DFT results

trigonal YPdZn (P31m, No. 157), substitutional Hf on the Y site, 1/9 substitution / DFT-r2SCAN / ΔE_sub: 0.82 eV
ordered Hf0.5Ti0.5TaSe4, substitutional P on the Se site (site 1 of 8) in a sheet, 1/32 substitution / DFT-HSE06 (remark: doubtful: it includes the strain energy of another functional's geometry) / ΔE_sub: 0.54 eV